Calculated properties

| Compound | Symmetry | measured | Theory | Result |
|---|---|---|---|---|
| Bi₂Ca₃ | P3̄m1, trigonal | formation enthalpy = -448 kJ/mol (La2O3 type (D5_2), 298 K) | PBEsol | energy of formation -0.87 eV per atom |
| V2NSb | P63/mmc | - | PET-OMAD-S (machine-learned potential) | elastic constant C44 43.05 GPa; Poisson's ratio (Hill average) 0.357; longitudinal speed of sound in a polycrystal 5.490 km/s; transverse speed of sound in a polycrystal 2.585 km/s; elastic Debye temperature 368.2 K |